formula	symmetry	case	method	remark	surface formation energy [J/m²]
1T-S2W	P-3m1, no. 164	(01-11)-oriented surface	r2SCAN+rVV10	perhaps lowered by a distortion	0.24
Hf3LiSe6	P-31m, no. 162	(0001)-oriented surface	r2SCAN+rVV10	-	0.30
Cs6HgO2	P-31m, no. 162	(10-13)-oriented surface	r2SCAN+rVV10	perhaps lowered by a distortion	0.18
Rh2Sn	Pnma, no. 62	(210)-oriented surface	r2SCAN+rVV10	-	1.80
Ba2OTe	P4/nmm, no. 129	(112)-oriented surface	r2SCAN	perhaps lowered by a distortion	0.28
CdZn4Se5	I-4	(100) surface	r2SCAN	-	0.53
O10Sn4Zr	P-1, no. 2	(-112)-oriented surface	r2SCAN	-	1.35
Ga16Pd3Y4	P4/mmm, no. 123	(203)-oriented surface	PBEsol	-	1.12
OSc4Zr	C2/c, no. 15	(010)-oriented surface	r2SCAN	-	1.43
B2Fe5Y	Immm, no. 71	(010)-oriented surface	r2SCAN	-	2.27
AgHgAsS3	Cc	(100) surface	r2SCAN+rVV10	-	0.44
AlNi4Si3Y2	P-4m2, no. 115	(103)-oriented surface, ISPIN = 1	PBEsol	-	1.84